Calculated properties

With HSE06+D3, we obtain for phenacite-type lithium tungstate a formation enthalpy of -2.25 eV atom⁻¹. Experimentally, it has a formation enthalpy of -1603.7 kJ/mol (hexagonal, 298 K). Calculations on D022 titanium trialuminide with HSE06 yield a mean atomic volume of 15.6 Å^3/atom.